DFT results

compound; theory; remark; result
a single W adatom on Ru(0001) with In in a quarter of its top layer; transition-state theory on PBEsol; "not checked against measurements; the added element's arrangement is assumed; the prefactor is assumed, and may be tenfold off"; "exchange rate per path with a surface atom at 25 °C 8.9e-31 s⁻¹; exchange rate per path with a surface atom at 100 °C 3.2e-22 s⁻¹; exchange rate per path with a surface atom at 250 °C 1.8e-12 s⁻¹; exchange rate per path with a surface atom at 400 °C 4.4e-07 s⁻¹"
single W adatom on Ta(110) covered by one pseudomorphic Ti layer; transition-state theory on PBEsol; "not checked against measurements; the program warned about an electronic state; the added element's arrangement is assumed; the prefactor is assumed, and may be tenfold off"; "exchange rate per path with a surface atom at 25 °C 1700 s⁻¹; exchange rate per path with a surface atom at 100 °C 130000 s⁻¹; exchange rate per path with a surface atom at 250 °C 1.8e+07 s⁻¹; exchange rate per path with a surface atom at 400 °C 2.8e+08 s⁻¹"
single Ir adatom on 3% biaxially tensile-strained Cu(110); transition-state theory on r²SCAN+rVV10; "not checked against measurements; the adatom is metastable, as it's lower once it enters or rearranges the surface; the prefactor is assumed, and may be tenfold off"; "exchange rate per path with a surface atom at 25 °C 3.9e+06 s⁻¹; exchange rate per path with a surface atom at 100 °C 5.5e+07 s⁻¹; exchange rate per path with a surface atom at 250 °C 1.1e+09 s⁻¹; exchange rate per path with a surface atom at 400 °C 5.9e+09 s⁻¹"
one adsorbed Mo atom on an Ir(100) substrate; transition-state theory on RPBE with r²SCAN+rVV10's prefactor; "the same calculation in r2SCAN+rVV10 missed its lab check on barriers; the prefactor is assumed, and may be tenfold off"; "exchange rate per path with a surface atom at 25 °C 0.0035 s⁻¹; exchange rate per path with a surface atom at 100 °C 3.7 s⁻¹; exchange rate per path with a surface atom at 250 °C 10000 s⁻¹; exchange rate per path with a surface atom at 400 °C 820000 s⁻¹"
individual Mo ad-atom on Mo(110) whose topmost layer has one in four atoms replaced by Mn; transition-state theory on r²SCAN+rVV10 with PBEsol's prefactor; "not checked against measurements; the added element's arrangement is assumed; the prefactor is assumed, and may be tenfold off"; "exchange rate per path with a surface atom at 25 °C 4.5e-24 s⁻¹; exchange rate per path with a surface atom at 100 °C 6.7e-17 s⁻¹; exchange rate per path with a surface atom at 250 °C 1e-08 s⁻¹; exchange rate per path with a surface atom at 400 °C 0.00035 s⁻¹"
single Ru adatom on Sb-substituted W(110) (Sb in 1/4 of the top layer); transition-state theory on r²SCAN+rVV10; "not checked against measurements; the adatom is metastable, as it's lower once it enters or rearranges the surface; the adatom is partly embedded, or the surface buckles under it; the added element's arrangement is assumed; the prefactor is assumed, and may be tenfold off"; "exchange rate per path with a surface atom at 25 °C 1e+10 s⁻¹; exchange rate per path with a surface atom at 100 °C 3e+10 s⁻¹; exchange rate per path with a surface atom at 250 °C 1e+11 s⁻¹"
single Mo adatom on Rh(111) covered by one pseudomorphic Co layer; transition-state theory on r²SCAN+rVV10 with PBEsol's prefactor; "not checked against measurements; a lower route may have been missed; the adatom is metastable, as it's lower once it enters or rearranges the surface; it's partly embedded in the top layer; the added element's arrangement is assumed; the prefactor is assumed, and may be tenfold off"; "exchange rate per path with a surface atom at 25 °C 19000 s⁻¹; exchange rate per path with a surface atom at 100 °C 880000 s⁻¹; exchange rate per path with a surface atom at 250 °C 6.8e+07 s⁻¹; exchange rate per path with a surface atom at 400 °C 7.6e+08 s⁻¹"
single Mo adatom on Pd-substituted Co(0001) (Pd in 1/4 of the top layer); transition-state theory on r²SCAN+rVV10 with RPBE's prefactor; "not checked against measurements; functionals disagree on its spin; the added element's arrangement is assumed; the prefactor is assumed, and may be tenfold off"; "exchange rate per path with a surface atom at 25 °C 7.5e-09 s⁻¹; exchange rate per path with a surface atom at 100 °C 0.00013 s⁻¹; exchange rate per path with a surface atom at 250 °C 8.4 s⁻¹; exchange rate per path with a surface atom at 400 °C 4000 s⁻¹"
one adsorbed Ru atom on an Ag(100) substrate; transition-state theory on RPBE with r²SCAN+rVV10's prefactor; "the same calculation in r2SCAN+rVV10 missed its lab check on barriers; the prefactor is assumed, and may be tenfold off"; "exchange rate per path with a surface atom at 25 °C 1.1e+07 s⁻¹; exchange rate per path with a surface atom at 100 °C 1.5e+08 s⁻¹; exchange rate per path with a surface atom at 250 °C 2.8e+09 s⁻¹; exchange rate per path with a surface atom at 400 °C 1.4e+10 s⁻¹"
individual Al ad-atom on Al(111) whose topmost layer has one in four atoms replaced by In; transition-state theory on r²SCAN+rVV10; "not checked against measurements; the added element's arrangement is assumed; the prefactor is assumed, and may be tenfold off"; "exchange rate per path with a surface atom at 25 °C 4000 s⁻¹; exchange rate per path with a surface atom at 100 °C 230000 s⁻¹; exchange rate per path with a surface atom at 250 °C 2.4e+07 s⁻¹; exchange rate per path with a surface atom at 400 °C 3.1e+08 s⁻¹"
individual Au adatom on the (100) face of gold; transition-state theory on RPBE with r²SCAN+rVV10's prefactor; "the same calculation in r2SCAN+rVV10 missed its lab check on barriers; the prefactor is assumed, and may be tenfold off"; "exchange rate per path with a surface atom at 25 °C 6.8e+08 s⁻¹; exchange rate per path with a surface atom at 100 °C 3.5e+09 s⁻¹; exchange rate per path with a surface atom at 250 °C 2.2e+10 s⁻¹; exchange rate per path with a surface atom at 400 °C 6.3e+10 s⁻¹"
single Ru adatom on 3% biaxially tensile-strained Ti(0001); transition-state theory on RPBE with PBEsol's prefactor; "not checked against measurements; the prefactor is assumed, and may be tenfold off"; "exchange rate per path with a surface atom at 25 °C 1.7e-07 s⁻¹; exchange rate per path with a surface atom at 100 °C 0.0012 s⁻¹; exchange rate per path with a surface atom at 250 °C 30 s⁻¹; exchange rate per path with a surface atom at 400 °C 8100 s⁻¹"